DFT results

[r2SCAN+rVV10] α-cristobalite SiO2(101) at a hydroxyl coverage of 4.9 nm⁻² (one OH per silanol Si), reaction Y-O-H* + TiCl4 → Y-O-TiCl3* + HCl (next cycle's ligand exchange; following O-H* + YCp3 → O-Y(C5H5)2* + CpH and then O-Y(C5H5)2* + H2O → O-Y(C5H5)(OH)* + CpH and then O-Y(C5H5)(OH)* + H2O → O-Y(OH)2* + CpH; the grafted Y is bonded to three O and one OH of the surface), lateral cell size 1.63 nm² (remark: a surface group had already gained or lost an atom, unlike in the equation; the starting fragment isn't quite the equation's): post-reaction bond distance R(Ti-O) of the newly formed bond = 1.66 Å